| Compound | Symmetry | Method | Remark | MgGa₂Te₄–MgAl₂Te₄ mixing energy (I-4 endmembers as reference) [meV per atom] |
|---|---|---|---|---|
| ordered MgAl₀.₅Ga₁.₅Te₄ | C2 | B3PW91 | doubtful: it includes the strain energy of another functional's geometry | 0.550 |